uncovered (110) face of tungsten, surface W atom (bonded to 10 W, and to O of the adsorbate; 0.1 Å above the adsorbate-free surface's top heavy atom; one of 4 alike) beside reacted MeSO3H (split into CH3O2S (on W) and OH (on W)), areal coverage of 0.88 per square nanometer by r²SCAN ΔSCF on r²SCAN+rVV10 geometries (remark: its lab check passed, but had no case like this; other products may be lower) => core-level W 4f7/2 binding energy (from the Fermi level, calibrated to one measured line) 31.38 eV, core-level W 4f7/2 binding-energy shift (relative to the substrate's own line) -0.01 eV, initial-state part of the W 4f7/2 shift (relative to the substrate's own line) 0.15 eV, final-state (screening) part of the W 4f7/2 shift (relative to the substrate's own line) -0.16 eV